Relaxed structures from a DFT study of these cases:
- Cu on In's site with added H near the interface of amorphous HfO2 on amorphous In2O3
- Cu on In's site near the interface of amorphous HfO2 on amorphous In2O3

They can include metastable forms and reference structures, such as a clean host or a free molecule. Learned potentials proposed many of the starting structures, and made any amorphous part.

A periodic cell (CuHHf40In51O158, charge +4, net moment 1 μB), relaxed in r2SCAN:
251
Lattice="11 0 0 0 11 0 0 0 26.2338" pbc="T T T"
O 10.87 9.48 0.037
Hf 7.704 8.143 0.22
Hf 5.579 5.465 0.322
O 9.511 7.166 0.312
O 5.838 9.479 0.282
O 10.959 4.538 0.465
In 1.829 5.602 0.503
In 9.782 0.204 0.608
O 1.076 0.78 0.568
O 3.875 6.415 0.575
O 7.722 0.881 0.727
O 2.704 3.631 0.99
O 2.704 9.554 1.215
In 0.752 2.798 1.273
In 5.757 0.34 1.407
In 4.361 8.28 1.383
O 3.799 1.236 1.602
O 6.487 7.203 1.667
O 8.634 9.369 1.696
O 9.904 1.946 1.871
In 10.647 8.377 1.913
In 7.943 2.863 2.028
O 5.592 4.589 2.102
O 1.458 7.198 2.1
In 2.145 0.155 2.474
O 6.13 2.01 2.659
In 4.212 3.042 2.699
O 1.09 5.055 2.874
O 8.266 4.713 3.038
O 0.217 10.206 3.09
O 1.394 2.035 3.227
O 5.638 10.185 3.287
In 6.516 5.92 3.437
O 4.263 7.536 3.396
In 7.472 9.159 3.37
In 10.142 5.385 3.578
O 10.023 7.501 3.754
In 10.328 1.443 3.889
In 2.473 6.469 3.856
O 8.293 1.992 4.109
O 3.533 4.491 4.175
O 7.155 7.544 4.537
O 2.7 10.582 4.517
In 6.388 0.955 4.584
In 1.609 3.644 4.634
O 4.39 1.975 4.667
O 10.489 3.485 4.667
In 4.264 9.078 4.855
In 0.813 9.607 5.047
O 7.89 10.393 5.009
O 2.264 8.072 5.32
O 6.44 4.968 5.397
In 8.32 3.594 5.488
O 1.339 5.599 5.586
O 10.732 0.498 5.687
O 9.244 5.515 5.665
In 8.967 7.55 5.663
In 4.829 3.675 5.832
In 3.239 0.873 6.146
O 5.136 10.682 6.247
O 6.744 2.358 6.262
O 1.885 2.588 6.42
O 10.4 8.902 6.501
O 4.641 7.893 6.632
In 9.016 10.571 6.69
In 10.782 4.987 6.984
In 2.667 6.716 7.007
In 6.052 6.323 7.061
O 4.213 5.175 7.233
O 7.563 7.917 7.203
O 9.672 3.145 7.408
In 0.364 1.629 7.486
O 4.243 2.301 7.506
O 1.941 10.89 7.608
In 6.049 1.343 7.922
In 5.731 9.324 7.869
O 1.558 5.029 8.143
O 10.118 6.523 8.293
O 7.478 10.743 8.263
O 10.229 0.107 8.357
In 2.951 3.595 8.493
In 0.449 9.228 8.532
O 7.299 5.188 8.581
O 1.849 7.679 8.68
In 8.275 7.194 9.062
O 5.909 7.662 9.128
O 4.785 10.944 9.127
O 1.473 2.187 9.335
In 8.693 3.541 9.311
In 2.662 0.384 9.593
O 6.63 2.405 9.629
In 0.686 6.041 9.725
O 9.602 8.867 9.684
In 8.891 10.924 9.967
O 3.996 4.241 10.136
O 10.381 4.425 10.066
In 5.991 4.466 10.09
H 3.236 7.486 10.056
O 1.327 10.012 10.392
O 9.388 1.873 10.618
In 5.458 0.857 10.943
O 3.512 7.463 10.999
Cu 5.678 7.741 10.995
In 0.358 2.893 11.086
O 7.713 7.469 11.134
O 3.51 1.294 11.32
O 7.748 4.263 11.301
O 0.479 7.173 11.444
O 5.39 9.602 11.413
O 1.624 4.743 11.517
O 5.639 5.959 11.613
In 9.666 8.268 11.77
In 3.606 5.35 11.942
In 1.911 8.694 11.862
O 8.958 10.249 11.995
O 6.925 0.963 12.271
In 8.288 2.586 12.424
In 7.59 5.899 12.628
O 5.72 9.037 12.722
O 0.908 1.571 12.755
O 10.199 3.677 12.888
In 0.165 5.518 12.928
In 2.964 2.294 13.103
O 4.458 3.719 13.099
O 9.414 6.801 13.286
O 0.175 9.04 13.264
O 3.087 9.239 13.435
In 7.304 10.254 13.431
In 10.441 10.956 13.377
O 3.639 6.274 13.919
O 9.258 1.533 14.026
O 7.145 3.198 14.149
O 1.604 3.903 14.172
O 6.654 5.76 14.433
O 3.708 1.043 14.599
Hf 0.089 2.66 14.607
Hf 4.255 8.113 14.669
O 8.848 9.404 14.688
Hf 5.45 4.127 14.819
O 0.663 6.368 14.791
In 2.24 10.526 14.837
O 6.153 8.267 15.086
O 6.938 0.329 15.201
O 0.494 0.575 15.176
Hf 10.438 8.018 15.17
Hf 2.396 5.475 15.475
Hf 7.982 2.178 15.695
O 9.638 3.626 15.665
O 1.211 8.869 15.698
O 3.587 3.859 15.881
O 9.086 6.512 16.138
O 3.848 9.745 16.086
Hf 4.941 0.646 16.25
Hf 7.054 6.839 16.248
O 5.912 2.581 16.304
O 3.356 7.175 16.275
O 0.925 2.53 16.584
O 5.699 5.329 16.632
Hf 8.156 10.082 16.583
O 9.228 0.816 16.654
O 9.924 9.027 16.965
Hf 9.342 4.796 17.291
O 1.802 5.088 17.367
O 7.259 8.444 17.447
Hf 2.321 8.563 17.382
Hf 0.158 0.884 17.455
O 8.039 3.251 17.521
O 6.317 10.889 17.535
O 3.606 1.149 17.613
Hf 2.593 3.162 17.661
Hf 6.252 4.035 18.027
O 1.383 10.358 17.977
O 0.783 7.463 18.106
O 7.615 5.679 18.211
O 4.417 3.445 18.553
O 10.614 4.506 18.75
O 8.551 10.2 18.818
O 1.502 1.711 18.953
Hf 10.202 8.643 18.992
O 10.071 1.584 19.054
Hf 6.551 9.687 19.115
O 3.214 9.059 19.177
Hf 2.929 0.166 19.42
Hf 1.255 5.833 19.353
O 5.829 7.883 19.479
O 2.139 3.915 19.635
O 3.185 6.276 19.612
O 9.017 7.32 19.822
O 4.963 10.747 19.916
Hf 0.219 2.974 20.14
O 6.144 4.5 20.084
Hf 7.145 6.436 20.213
Hf 8.944 0.578 20.437
O 10.556 10.022 20.389
Hf 4.105 3.693 20.531
O 7.218 1.809 20.595
O 0.459 7.539 20.585
Hf 4.037 7.688 20.562
O 3.67 1.723 20.786
O 7.205 10.25 21.042
O 0.295 4.966 21.163
O 1.987 10.743 21.231
O 9.584 2.503 21.345
O 8.46 5.167 21.259
Hf 5.641 0.796 21.539
O 5.476 6.635 21.545
Hf 7.48 3.508 21.821
Hf 0.883 9.14 21.831
Hf 9.898 6.572 21.852
O 1.1 2.502 21.981
O 3.203 4.724 21.999
O 7.824 7.588 22.004
O 5.39 2.874 22.139
O 2.778 8.076 22.089
O 9.277 0.16 22.397
O 10.02 8.549 22.681
O 4.269 10.947 22.744
Hf 2.485 1.085 22.827
Hf 8.043 9.569 22.897
Hf 1.322 4.467 23.003
O 6.491 4.784 23.211
O 0.667 6.491 23.18
Hf 10.241 1.796 23.279
Hf 6.494 6.801 23.389
O 6.786 0.325 23.52
O 8.226 2.799 23.516
Hf 4.468 4.388 23.612
O 6.162 8.834 23.64
O 0.808 0.571 23.758
O 3.029 2.811 23.827
O 9.239 6.277 23.913
O 1.173 9.019 23.897
O 10.784 3.661 24.02
O 4.573 6.419 24.012
Hf 2.639 7.3 24.049
O 2.487 5.216 24.524
Hf 5.033 10.309 24.533
Hf 10.47 7.864 24.719
O 8.581 9.021 24.823
O 3.128 0.402 24.891
O 9.377 1.151 25.028
O 3.547 8.888 24.988
Hf 7.436 1.777 25.086
In 9.399 4.714 25.319
O 6.896 6.561 25.436
O 4.99 3.87 25.512
O 5.491 1.12 25.586
O 1.27 7.321 25.648
Hf 1.804 10.058 25.613
In 3.587 2.22 25.87
O 7.827 3.605 26.193

A periodic cell (CuHHf40In51O158, charge +4, net moment 1 μB), relaxed in r2SCAN:
251
Lattice="11 0 0 0 11 0 0 0 26.2338" pbc="T T T"
O 10.884 9.478 0.048
Hf 7.716 8.153 0.222
Hf 5.594 5.46 0.334
O 9.519 7.165 0.313
O 5.847 9.477 0.282
O 10.987 4.543 0.465
In 1.85 5.619 0.513
In 9.793 0.207 0.597
O 1.091 0.773 0.573
O 3.901 6.427 0.589
O 7.729 0.885 0.722
O 2.721 3.639 0.992
O 2.733 9.548 1.223
In 0.77 2.797 1.274
In 5.768 0.338 1.41
In 4.394 8.283 1.434
O 3.806 1.233 1.602
O 6.51 7.214 1.687
O 8.641 9.372 1.7
O 9.919 1.945 1.859
In 10.653 8.385 1.931
In 7.956 2.853 2.032
O 5.601 4.586 2.109
O 1.469 7.209 2.12
In 2.161 0.148 2.485
O 6.136 2.009 2.66
In 4.215 3.039 2.704
O 1.099 5.072 2.879
O 8.283 4.708 3.032
O 0.234 10.202 3.112
O 1.407 2.036 3.225
O 5.651 10.162 3.267
In 6.545 5.912 3.433
O 4.279 7.537 3.445
In 7.484 9.13 3.379
In 10.151 5.394 3.589
O 9.982 7.505 3.751
In 10.343 1.429 3.878
In 2.479 6.474 3.882
O 8.307 1.969 4.095
O 3.529 4.493 4.177
O 2.712 10.574 4.524
In 6.387 0.935 4.576
O 10.488 3.483 4.644
In 1.607 3.643 4.643
O 7.137 7.532 4.58
O 4.384 1.971 4.657
In 4.286 9.075 4.914
O 7.901 10.378 5
In 0.837 9.624 5.085
O 6.447 4.942 5.364
O 2.292 8.072 5.361
In 8.344 3.577 5.472
O 1.332 5.601 5.596
O 10.737 0.506 5.69
O 9.246 5.517 5.674
In 8.97 7.555 5.69
In 4.819 3.677 5.818
In 3.241 0.875 6.151
O 6.744 2.365 6.222
O 5.14 10.676 6.227
O 1.874 2.578 6.418
O 10.391 8.913 6.506
O 4.666 7.91 6.747
In 9.02 10.602 6.684
In 10.786 4.981 7.005
In 6.089 6.316 6.969
In 2.671 6.714 7.042
O 4.242 5.194 7.225
O 7.536 7.908 7.235
O 9.665 3.14 7.387
In 0.364 1.622 7.504
O 4.24 2.334 7.488
O 1.917 10.886 7.593
In 6.05 1.379 7.886
In 5.759 9.338 7.962
O 1.581 5.026 8.153
O 7.466 10.782 8.207
O 10.136 6.532 8.291
O 10.199 0.119 8.384
In 2.979 3.605 8.535
O 7.303 5.234 8.553
In 0.42 9.234 8.552
O 1.819 7.681 8.685
O 4.743 10.983 9.036
In 8.299 7.189 9.073
O 1.497 2.188 9.344
In 8.666 3.511 9.293
O 6.031 7.793 9.382
In 2.654 0.369 9.583
O 6.644 2.473 9.578
In 0.692 6.029 9.742
O 9.582 8.875 9.692
O 10.38 4.385 10.014
In 8.793 10.889 9.984
In 6.015 4.6 10.096
H 3.15 7.497 10.099
O 4.037 4.285 10.163
O 1.321 10.011 10.392
O 9.325 1.87 10.618
In 5.542 0.814 10.845
In 0.334 2.868 11.084
O 3.373 7.481 11.054
O 6.436 9.832 11.061
O 7.883 7.374 11.19
Cu 5.964 8.043 11.208
O 3.583 1.193 11.298
O 7.707 4.348 11.35
O 1.643 4.763 11.487
O 0.421 7.163 11.454
O 5.658 6.178 11.575
In 9.689 8.318 11.798
In 3.628 5.441 11.935
In 1.868 8.703 11.887
O 8.968 10.3 12.026
O 6.781 1.145 12.39
In 8.26 2.639 12.416
In 7.538 5.943 12.75
O 0.983 1.647 12.759
O 10.187 3.695 12.867
In 0.188 5.508 12.914
In 3.029 2.275 13.009
O 4.47 3.75 13.082
O 5.921 8.39 13.078
In 7.091 10.195 13.183
O 0.187 9.05 13.281
O 9.419 6.813 13.357
O 3.13 9.131 13.471
In 10.227 10.855 13.61
O 9.238 1.603 14.014
O 3.751 6.192 13.986
O 7.182 3.384 14.195
O 1.569 3.998 14.18
O 6.538 5.925 14.537
O 3.666 1.024 14.561
Hf 0.13 2.665 14.555
Hf 4.436 8.058 14.629
O 8.789 9.385 14.609
Hf 5.394 4.172 14.842
O 0.697 6.418 14.758
In 2.2 10.476 14.753
O 6.867 0.301 15.096
Hf 10.353 7.91 15.115
O 0.489 0.583 15.161
Hf 2.392 5.493 15.481
Hf 7.953 2.169 15.641
O 9.667 3.57 15.682
O 6.16 8.401 15.665
O 1.028 8.924 15.742
O 3.571 3.849 15.886
O 3.775 9.753 16.041
O 9.077 6.417 16.131
Hf 4.889 0.611 16.187
O 3.306 7.215 16.238
O 5.887 2.546 16.27
Hf 7.057 6.762 16.391
Hf 8.016 10.05 16.457
O 9.172 0.72 16.579
O 0.948 2.52 16.562
O 5.668 5.28 16.715
O 9.817 8.932 16.934
Hf 9.357 4.718 17.292
Hf 2.285 8.592 17.329
Hf 0.118 0.907 17.433
O 1.8 5.093 17.373
O 8.03 3.189 17.503
O 6.255 10.725 17.468
O 3.599 1.122 17.601
O 7.672 8.358 17.624
Hf 2.588 3.161 17.657
O 1.286 10.367 17.99
Hf 6.256 3.965 18.06
O 0.755 7.481 18.111
O 7.633 5.62 18.242
O 4.421 3.384 18.566
O 10.63 4.498 18.758
O 8.556 10.285 18.824
O 1.498 1.723 18.946
O 10.057 1.623 19.031
Hf 10.166 8.644 19.008
O 3.188 9.089 19.116
Hf 6.596 9.701 19.147
Hf 1.257 5.854 19.349
O 5.859 7.869 19.339
Hf 2.918 0.177 19.403
O 2.152 3.928 19.637
O 3.179 6.316 19.607
O 9.029 7.31 19.877
O 4.971 10.707 19.936
Hf 0.233 2.985 20.142
O 6.121 4.5 20.104
Hf 7.146 6.434 20.231
Hf 8.955 0.601 20.437
O 10.534 10.02 20.403
Hf 4.099 3.672 20.538
Hf 4.036 7.753 20.504
O 7.21 1.814 20.583
O 0.454 7.551 20.586
O 3.678 1.704 20.785
O 7.212 10.254 21.065
O 0.302 4.974 21.165
O 1.979 10.751 21.222
O 9.593 2.51 21.344
O 8.462 5.161 21.255
O 5.49 6.744 21.501
Hf 5.645 0.787 21.559
Hf 7.473 3.51 21.821
Hf 0.883 9.149 21.829
Hf 9.902 6.573 21.86
O 1.114 2.514 21.981
O 3.213 4.728 21.995
O 7.834 7.585 22.024
O 2.787 8.095 22.052
O 5.387 2.859 22.157
O 9.278 0.175 22.406
O 10.026 8.553 22.692
Hf 2.485 1.083 22.83
O 4.266 10.941 22.75
Hf 8.064 9.579 22.911
Hf 1.331 4.473 23.005
O 6.47 4.818 23.161
O 0.689 6.504 23.174
Hf 10.245 1.808 23.281
Hf 6.477 6.829 23.394
O 6.786 0.342 23.521
O 8.219 2.821 23.52
Hf 4.463 4.392 23.613
O 0.804 0.58 23.749
O 6.18 8.855 23.654
O 3.029 2.813 23.831
O 9.265 6.28 23.925
O 1.185 9.03 23.893
O 10.79 3.673 24.019
O 4.563 6.435 23.973
Hf 2.641 7.311 24.024
O 2.499 5.225 24.523
Hf 5.035 10.313 24.545
Hf 10.483 7.869 24.726
O 8.601 9.039 24.837
O 3.126 0.402 24.896
O 9.379 1.168 25.027
O 3.556 8.891 24.971
Hf 7.437 1.791 25.089
In 9.417 4.725 25.338
O 6.889 6.574 25.436
O 5.005 3.879 25.508
O 5.494 1.127 25.592
O 1.292 7.335 25.647
Hf 1.824 10.041 25.632
In 3.592 2.22 25.874
O 7.832 3.619 26.199

A periodic cell (CuHHf40In51O158, charge +4, net moment 1 μB), relaxed in r2SCAN:
251
Lattice="11 0 0 0 11 0 0 0 26.2338" pbc="T T T"
O 10.901 9.476 0.033
Hf 5.476 5.479 0.23
Hf 7.74 8.206 0.217
O 5.87 9.489 0.241
O 9.539 7.171 0.291
O 0 4.558 0.475
In 9.804 0.197 0.6
O 1.112 0.776 0.562
In 1.84 5.654 0.556
O 7.741 0.894 0.729
O 3.871 6.508 0.671
O 2.733 3.662 0.986
O 2.764 9.565 1.205
In 0.784 2.794 1.253
In 5.777 0.357 1.383
In 4.449 8.354 1.529
O 3.821 1.259 1.591
O 8.667 9.393 1.698
O 6.581 7.417 1.841
O 9.94 1.937 1.86
In 10.639 8.391 1.935
In 7.981 2.848 2.006
O 5.628 4.633 2.012
O 1.456 7.235 2.169
In 2.176 0.145 2.475
O 6.15 2.033 2.658
In 4.247 3.084 2.673
O 8.349 4.736 2.9
O 1.127 5.079 2.901
O 0.254 10.176 3.11
O 1.405 2.027 3.212
O 5.623 10.145 3.188
In 7.406 9.016 3.335
In 6.623 5.87 3.37
O 4.28 7.592 3.519
In 10.175 5.353 3.602
O 9.918 7.464 3.727
In 10.353 1.426 3.882
In 2.516 6.487 3.906
O 8.327 2.005 4.107
O 3.578 4.539 4.155
In 6.383 0.918 4.531
O 2.685 10.572 4.527
O 4.328 2.032 4.619
In 1.686 3.624 4.608
O 10.549 3.472 4.709
O 7.078 7.454 4.685
O 7.918 10.338 4.873
In 4.29 9.11 5.002
In 0.841 9.599 5.09
O 6.508 4.839 5.272
O 2.315 8.071 5.422
In 8.361 3.526 5.566
O 1.411 5.571 5.628
O 10.72 0.457 5.678
O 9.301 5.473 5.717
In 8.977 7.505 5.67
In 4.862 3.641 5.842
In 3.208 0.906 6.116
O 5.11 10.804 6.087
O 6.738 2.304 6.241
O 1.843 2.575 6.425
O 10.398 8.837 6.517
In 8.995 10.51 6.605
In 6.149 6.336 6.747
O 4.73 7.97 6.846
In 10.911 4.817 6.954
In 2.719 6.708 7.074
O 4.331 5.224 7.177
O 7.617 7.73 7.335
O 9.677 3.087 7.435
In 0.333 1.573 7.504
O 4.265 2.296 7.533
O 1.842 10.882 7.595
In 6.003 1.097 7.758
O 7.412 10.474 8.009
O 1.669 4.992 8.209
In 5.815 9.082 8.349
O 10.091 0.116 8.36
O 7.342 5.058 8.438
O 10.255 6.246 8.389
In 3.055 3.566 8.614
In 0.38 9.274 8.592
O 1.793 7.7 8.678
O 4.632 10.816 8.96
In 8.437 6.989 9.095
In 8.514 3.379 9.3
O 1.484 2.203 9.363
O 7.022 1.689 9.525
O 5.873 7.336 9.548
In 2.617 0.337 9.558
O 9.557 8.825 9.646
In 0.88 6.05 9.816
In 8.6 10.895 9.883
O 10.21 4.549 9.972
In 5.985 5.175 10.016
O 4.14 4.355 10.176
H 3.179 7.433 10.19
O 1.286 10.02 10.453
O 6.467 9.614 10.576
O 9.441 1.873 10.685
In 5.566 0.563 10.785
In 0.297 2.952 11.052
O 8.143 6.963 11.121
O 3.631 1.12 11.224
O 7.496 4.166 11.194
O 3.226 7.347 11.159
Cu 5.922 7.99 11.291
O 1.615 4.726 11.468
O 0.387 7.16 11.489
In 9.604 8.275 11.774
O 5.659 6.221 11.866
In 3.63 5.37 12.015
In 1.804 8.693 11.96
O 8.902 10.292 11.964
In 8.127 2.541 12.347
O 6.675 1.006 12.42
O 0.979 1.707 12.72
O 10.108 3.777 12.769
In 7.678 5.731 12.764
In 3.107 2.136 12.935
In 0.163 5.561 12.974
O 5.819 8.646 13.039
O 4.38 3.713 13.129
In 10.448 0.093 13.183
O 0.09 9.137 13.267
In 7.182 10.208 13.344
O 9.426 6.842 13.469
O 3.027 9.128 13.558
O 9.234 1.625 13.939
O 7.141 3.471 14.08
O 3.904 6.126 14.12
O 1.413 4.143 14.238
O 3.68 1.029 14.569
Hf 0.074 2.716 14.573
O 6.718 5.969 14.588
O 0.801 6.65 14.682
Hf 4.445 8.107 14.658
O 8.645 9.313 14.695
Hf 5.351 4.326 14.832
In 2.212 10.528 14.877
O 0.457 0.593 15.063
Hf 10.277 8.008 15.092
O 6.896 0.416 15.158
Hf 2.356 5.566 15.523
Hf 7.925 2.28 15.585
O 9.63 3.697 15.614
O 6.08 8.427 15.742
O 1.053 8.89 15.779
O 3.525 3.912 15.894
O 3.802 9.804 16.084
Hf 4.915 0.664 16.206
O 5.875 2.675 16.22
O 9.202 6.566 16.258
O 3.253 7.294 16.253
Hf 7.096 6.879 16.425
O 0.883 2.504 16.549
Hf 8.085 10.178 16.51
O 9.158 0.907 16.556
O 5.636 5.416 16.71
O 10.093 9.378 16.852
Hf 9.366 4.778 17.303
Hf 0.098 0.847 17.396
O 1.709 5.127 17.371
O 8.008 3.275 17.455
Hf 2.32 8.582 17.483
O 6.244 10.745 17.462
O 3.657 1.231 17.612
Hf 2.553 3.186 17.644
O 7.813 8.429 17.678
O 1.538 10.461 17.819
Hf 6.223 4.053 18.01
O 7.628 5.67 18.229
O 0.693 7.563 18.18
O 4.38 3.501 18.538
O 10.594 4.497 18.791
Hf 9.948 8.644 18.835
O 8.511 10.402 18.773
O 1.496 1.722 18.921
O 10.085 1.594 19.024
Hf 6.58 9.695 19.121
O 3.202 9.092 19.232
Hf 2.944 0.213 19.39
Hf 1.205 5.868 19.401
O 5.85 7.863 19.394
O 2.127 3.941 19.634
O 3.145 6.342 19.566
O 9.052 7.235 19.886
O 4.989 10.766 19.889
Hf 0.236 2.966 20.14
O 6.124 4.503 20.082
Hf 7.147 6.424 20.245
O 10.517 9.916 20.251
Hf 8.95 0.617 20.418
Hf 4.087 3.69 20.518
O 7.216 1.805 20.579
Hf 4.053 7.687 20.565
O 0.508 7.438 20.696
O 3.665 1.726 20.77
O 7.218 10.236 21.033
O 0.294 4.931 21.201
O 1.943 10.759 21.194
O 9.59 2.498 21.33
O 8.446 5.145 21.278
Hf 5.645 0.786 21.54
O 5.497 6.676 21.574
Hf 7.475 3.49 21.818
Hf 0.86 9.119 21.768
Hf 9.9 6.547 21.865
O 1.099 2.486 21.991
O 3.21 4.748 21.989
O 7.83 7.588 22.002
O 5.383 2.864 22.133
O 2.794 8.05 22.086
O 9.336 0.128 22.356
O 10.03 8.537 22.668
O 4.266 10.919 22.715
Hf 2.477 1.058 22.823
Hf 8.065 9.565 22.88
Hf 1.32 4.443 23.038
O 6.499 4.767 23.217
Hf 10.246 1.78 23.275
O 0.602 6.434 23.282
Hf 6.582 6.774 23.443
O 6.791 0.307 23.479
O 8.227 2.752 23.484
Hf 4.47 4.374 23.588
O 6.202 8.804 23.66
O 0.815 0.57 23.779
O 3.012 2.808 23.814
O 9.13 6.296 23.921
O 1.187 9.004 23.86
O 10.771 3.646 24.041
Hf 2.667 7.298 24.047
O 4.645 6.378 24.117
O 2.517 5.221 24.527
Hf 5.055 10.289 24.518
Hf 10.495 7.866 24.712
O 8.619 9.047 24.817
O 3.146 0.386 24.874
O 3.57 8.885 24.941
O 9.376 1.105 25.006
Hf 7.453 1.774 25.08
In 9.423 4.757 25.352
O 4.982 3.837 25.488
O 6.894 6.581 25.539
O 5.509 1.113 25.559
Hf 1.832 10.024 25.606
O 1.322 7.365 25.661
In 3.577 2.199 25.861
O 7.883 3.568 26.155

A periodic cell (CuHHf40In51O158, net moment 1 μB), relaxed in r2SCAN:
251
Lattice="11 0 0 0 11 0 0 0 26.2338" pbc="T T T"
O 10.909 9.508 0.03
O 9.538 7.163 0.243
Hf 7.729 8.212 0.209
O 5.893 9.514 0.208
Hf 5.494 5.557 0.292
O 0.036 4.61 0.414
In 9.873 0.266 0.609
O 1.104 0.846 0.573
O 3.87 6.577 0.628
O 7.768 0.894 0.737
In 1.805 5.777 0.672
O 2.753 3.732 1
O 2.857 9.688 1.134
In 5.763 0.385 1.364
In 0.802 2.938 1.419
O 3.808 1.311 1.591
In 4.433 8.388 1.596
O 6.514 7.341 1.741
O 8.692 9.339 1.688
O 9.942 2.009 1.875
In 10.706 8.36 1.946
In 7.968 2.891 2.026
O 5.598 4.667 2.058
O 1.491 7.302 2.182
In 2.166 0.16 2.466
O 6.126 2.057 2.628
In 4.212 3.124 2.687
O 1.05 4.779 2.911
O 8.321 4.788 2.9
O 5.614 10.108 3.102
O 0.229 10.198 3.096
O 1.399 1.961 3.286
In 7.449 9.082 3.325
In 6.579 5.913 3.429
O 4.269 7.538 3.546
In 10.179 5.316 3.646
O 9.997 7.438 3.771
In 10.309 1.415 3.892
In 2.39 6.468 3.867
O 8.276 2.03 4.077
O 3.529 4.548 4.192
In 6.348 0.942 4.514
O 2.696 10.527 4.502
O 4.323 2.036 4.605
O 7.149 7.526 4.607
In 1.619 3.604 4.665
O 10.472 3.405 4.763
O 7.928 10.432 4.825
In 4.271 9.04 5.043
In 0.837 9.597 5.075
O 6.464 4.907 5.343
O 2.287 8.043 5.433
In 8.343 3.505 5.598
O 1.303 5.568 5.62
O 10.718 0.456 5.675
O 9.257 5.434 5.722
In 8.998 7.47 5.693
In 4.832 3.655 5.838
O 5.1 10.791 6.032
In 3.2 0.879 6.097
O 6.7 2.313 6.224
O 1.847 2.533 6.444
O 10.389 8.87 6.478
In 8.994 10.519 6.586
O 4.718 7.944 6.864
In 6.108 6.274 6.983
In 10.811 4.853 7.065
In 2.658 6.673 7.078
O 4.258 5.176 7.221
O 7.625 7.721 7.292
O 9.647 3.026 7.421
In 0.333 1.538 7.526
O 4.257 2.273 7.514
O 1.844 10.838 7.556
In 5.992 1.088 7.749
O 7.394 10.483 7.922
O 1.649 4.967 8.193
O 10.301 6.539 8.224
O 10.084 0.071 8.367
O 7.383 4.969 8.439
In 5.851 9.05 8.373
In 3.051 3.55 8.618
In 0.332 9.157 8.581
O 1.839 7.667 8.732
O 4.625 10.777 8.938
In 8.454 6.97 9.067
In 8.573 3.305 9.336
O 1.524 2.139 9.363
O 5.988 7.199 9.385
In 2.616 0.27 9.535
O 7.005 1.684 9.515
O 9.531 8.821 9.696
In 0.728 5.978 9.776
O 10.349 4.325 9.852
In 8.555 10.812 9.9
In 6.046 5.109 10.063
O 4.188 4.267 10.177
H 3.087 7.371 10.156
O 1.273 9.968 10.43
O 6.61 9.664 10.456
In 5.585 0.513 10.777
O 9.431 1.73 10.754
In 0.288 2.914 11.053
O 8.203 6.865 11.11
O 3.301 7.341 11.112
O 3.635 1.03 11.238
O 7.581 4.101 11.195
Cu 5.996 7.945 11.278
O 1.643 4.717 11.488
O 0.396 7.127 11.478
In 9.603 8.23 11.811
O 5.703 6.084 11.903
In 1.84 8.642 11.921
In 3.662 5.351 11.985
O 8.889 10.225 12.039
In 8.123 2.475 12.357
O 6.645 0.973 12.45
O 0.979 1.668 12.706
O 10.132 3.742 12.827
In 7.711 5.681 12.787
In 3.106 2.116 12.914
In 0.184 5.529 12.986
O 4.38 3.681 13.146
O 5.81 8.684 13.096
In 10.45 0.085 13.158
O 0.136 9.129 13.27
In 7.193 10.185 13.399
O 9.458 6.843 13.497
O 3.072 9.091 13.506
O 9.218 1.598 13.962
O 7.156 3.501 14.07
O 3.938 6.112 14.125
O 1.47 4.074 14.25
O 3.636 1.019 14.572
Hf 0.085 2.7 14.572
O 6.753 5.991 14.614
Hf 4.502 8.118 14.646
O 0.788 6.563 14.714
Hf 5.354 4.352 14.815
O 8.695 9.311 14.764
In 2.195 10.466 14.811
O 0.449 0.586 15.052
Hf 10.408 8.079 15.138
O 6.887 0.425 15.181
Hf 2.384 5.568 15.522
Hf 7.922 2.289 15.586
O 9.645 3.699 15.624
O 1.169 8.892 15.73
O 6.121 8.443 15.795
O 3.55 3.911 15.916
O 3.846 9.801 16.035
Hf 4.9 0.65 16.185
O 5.88 2.689 16.21
O 9.25 6.609 16.309
O 3.325 7.245 16.29
Hf 7.133 6.896 16.438
Hf 8.09 10.179 16.547
O 9.126 0.941 16.579
O 0.878 2.472 16.566
O 5.654 5.431 16.712
O 10.073 9.531 16.955
Hf 9.382 4.795 17.289
Hf 0.076 0.786 17.379
O 1.704 5.113 17.368
Hf 2.277 8.577 17.376
O 8.006 3.3 17.45
O 6.213 10.748 17.481
O 3.663 1.226 17.613
Hf 2.545 3.17 17.633
O 7.83 8.436 17.741
O 1.56 10.477 17.848
Hf 6.215 4.061 17.995
O 0.662 7.552 18.141
O 7.634 5.675 18.238
O 4.378 3.497 18.54
O 10.59 4.494 18.791
Hf 9.926 8.665 18.817
O 8.449 10.446 18.816
O 1.496 1.719 18.936
O 10.09 1.581 19.028
Hf 6.553 9.71 19.133
O 3.177 9.077 19.199
Hf 2.923 0.195 19.37
Hf 1.198 5.875 19.378
O 5.834 7.867 19.378
O 2.117 3.94 19.627
O 3.142 6.308 19.58
O 9.059 7.226 19.894
O 4.959 10.762 19.912
Hf 0.24 2.965 20.125
O 6.119 4.514 20.077
Hf 7.143 6.439 20.225
O 10.5 9.931 20.245
Hf 8.938 0.641 20.424
Hf 4.081 3.703 20.517
Hf 4.029 7.701 20.526
O 7.203 1.828 20.584
O 0.514 7.455 20.669
O 3.662 1.741 20.778
O 7.183 10.263 21.058
O 0.29 4.953 21.187
O 1.936 10.777 21.201
O 9.585 2.523 21.324
O 8.429 5.164 21.287
Hf 5.627 0.806 21.542
O 5.49 6.698 21.547
Hf 0.859 9.131 21.748
Hf 7.452 3.514 21.823
Hf 9.896 6.566 21.846
O 1.095 2.508 21.989
O 3.203 4.755 21.98
O 7.817 7.624 21.985
O 5.374 2.883 22.14
O 2.789 8.073 22.064
O 9.332 0.154 22.362
O 10.025 8.559 22.647
O 4.263 10.949 22.726
Hf 2.479 1.089 22.825
Hf 8.056 9.59 22.88
Hf 1.316 4.48 23.031
O 6.479 4.797 23.206
Hf 10.243 1.819 23.272
O 0.613 6.476 23.254
Hf 6.557 6.808 23.413
O 6.793 0.332 23.501
O 8.211 2.764 23.48
Hf 4.449 4.423 23.61
O 6.192 8.838 23.645
O 0.818 0.619 23.793
O 3.005 2.843 23.82
O 1.177 9.052 23.837
O 9.147 6.323 23.889
O 10.744 3.694 24.005
Hf 2.656 7.331 24.035
O 4.624 6.442 24.062
O 2.524 5.26 24.49
Hf 5.059 10.32 24.535
Hf 10.493 7.902 24.695
O 8.614 9.063 24.806
O 3.152 0.444 24.872
O 3.558 8.937 24.895
O 9.388 1.134 25.003
Hf 7.467 1.797 25.099
In 9.428 4.826 25.368
O 4.977 3.921 25.512
O 6.903 6.591 25.486
O 5.51 1.169 25.567
O 1.316 7.407 25.634
Hf 1.837 10.077 25.597
In 3.556 2.262 25.88
O 7.901 3.591 26.158
